Calculated properties

At the r²SCAN level, interstitial H in amorphous InGaZnO4 of low density (5.24 g/cm³) (charge -1, as a hydroxyl whose O is bonded to In at 2.12 Å, In at 2.22 Å, with the next O 1.95 Å from H) (remark: a learned potential made the glass; this method's wavenumbers just missed their lab check) shows a harmonic O–H stretch wavenumber of 3579 cm^-1, an O–H bond length of 0.974 angstrom and a net Bader charge of H of 0.58 e.